Simulation summary

compound; system; method; shortest interfacial P–Ru bond, adsorbate P to surface Ru [angstrom]; longest F-P bond length in the adsorbate [angstrom]
PF₃* on O-precovered Ru(0001), 9.8 O nm⁻²; lateral cell area: 1.02 nm²; rev-vdW-DF2; 2.28; 1.57